First-principles data

| Compound | Symmetry | Case | Theory | Acceptor ionisation energy (EA − EV) [eV] | Deepest defect energy level (above the VBM or below the CBM, whichever is closer) [eV] |
|---|---|---|---|---|---|
| CaMo2O7 | P21 | Nb on Mo's site | r2SCAN, against HSE06's band edges | 2.55 | 2.55 |